Calculated properties

With RPBE, we obtain for a Ge•(O₂Ge) dangling bond near the Ge(001)/GeO₂ boundary in interface model 2 (1.1 Å into the amorphous GeO2 from interface 1, total charge 0, reaction: Ge-H + H2O → Ge-OH + H2) (remark: one path at one site in one model; an end point may not be fully relaxed; not checked against measurements) an energy of the reaction's starting structure, taking the isolated uncharged passivated site plus H₂O in vacuum as zero of 0.55 eV, a ΔE_TS relative to a lone neutral passivated DB and H₂O gas of 2.20 eV and an E_FS relative to isolated neutral passivated site + H₂O(g) of 0.95 eV.